{"formula": "B3PN2", "case": "two-dimensional crystal", "xc": "CHGNet 0.3.0 (machine-learned potential)", "remark": "doubtful: the cell and its end members may not have kept one structure", "mixing enthalpy ΔH_mix with respect to BN and BP in the same 2D structure [meV per atom]": 311.2}
{"formula": "B6PN5", "case": "sheet", "xc": "GFN1-xTB (tight binding)", "remark": "doubtful: the cell and its end members may not have kept one structure", "mixing enthalpy ΔH_mix with respect to BN and BP in the same 2D structure [meV per atom]": 226.6}